First-principles data

AlB5N6 [R3], P = 4 GPa by DFT (PBEsol) -> conduction-band effective mass 0.45 m_e
TiLaGe [P4/nmm] by DFT (PBEsol) -> net magnetization 0.04 Bohr magnetons per atom
Al3B3N5As [P3m1], in the Ga3B3N5As lattice by rev-vdW-DF2 (remark: doubtful) -> DOS within ~0.4 eV of EF 0.075 states/eV per atom
Mg2Ag2CS [P4mm] by WC -> conduction-band effective mass 0.11 m_e